When Mg2ZnTeO6 (R3, rhombohedral) is calculated with r2SCAN meta-GGA, the Vzz(Zn) is 4.39 ×10²¹ V/m², the ηQ(Zn) is 0.00, the magnitude of the Zn quadrupole coupling constant is 12.9 MHz, the highest Zn NQR frequency is 3.88 MHz, the Vzz(Te) is 1.00 ×10²¹ V/m² and the ηQ(Te) is 0.00. When Sr2WO5 (Pnma) is calculated with r2SCAN meta-GGA, the Vzz(W) is -15.7 ×10²¹ V/m² and the ηQ(W) is 0.50. We ran r2SCAN meta-GGA on rubidium bismuth molybdate (P2_1/c, monoclinic) and found that its Vzz(Rb) is 3.60 ×10²¹ V/m², its ηQ(Rb) is 0.88, its magnitude of the Rb quadrupole coupling constant is 11.6 MHz, its highest Rb NQR frequency is 6.52 MHz, its Vzz(Bi) is -8.84 ×10²¹ V/m² and its ηQ(Bi) is 0.98. When Mg3Zr2 (R-3m, rhombohedral) is calculated with r2SCAN meta-GGA, the Vzz(Zr) is 6.20 ×10²¹ V/m², the ηQ(Zr) is 0.00, the magnitude of the Zr quadrupole coupling constant is 26.4 MHz and the highest Zr NQR frequency is 7.91 MHz. We ran r2SCAN meta-GGA on Sr2PdZn3Ge4 (P-4m2, tetragonal) and found that its Vzz(Sr) is -1.36 ×10²¹ V/m², its ηQ(Sr) is 0.32, its magnitude of the Sr quadrupole coupling constant is 10.0 MHz, its highest Sr NQR frequency is 1.66 MHz, its Vzz(Pd) is 0.41 ×10²¹ V/m² and its ηQ(Pd) is 0.00. We ran r2SCAN meta-GGA on Cu6Au2Ga (C2/m, monoclinic) and found that its Vzz(Ga) is -9.58 ×10²¹ V/m², its ηQ(Ga) is 0.48, its magnitude of the Ga quadrupole coupling constant is 39.6 MHz and its highest Ga NQR frequency is 20.5 MHz. When SrRhP (P2_13, cubic) is calculated with r2SCAN meta-GGA, the Vzz(P) is 1.94 ×10²¹ V/m² and the ηQ(P) is 0.00. We ran r2SCAN meta-GGA on MgSeO4 (Cmcm) and found that its Vzz(Mg) is -1.44 ×10²¹ V/m², its ηQ(Mg) is 0.28, its magnitude of the Mg quadrupole coupling constant is 6.95 MHz, its highest Mg NQR frequency is 2.05 MHz, its Vzz(Se) is -1.98 ×10²¹ V/m² and its ηQ(Se) is 0.96.